Calculated properties

HSE06 run on KLuTe2 (R-3m) finished: calculated direct gap E_g,dir = 3.052 eV, hole effective mass (harmonic mean over directions) = 0.305 mₑ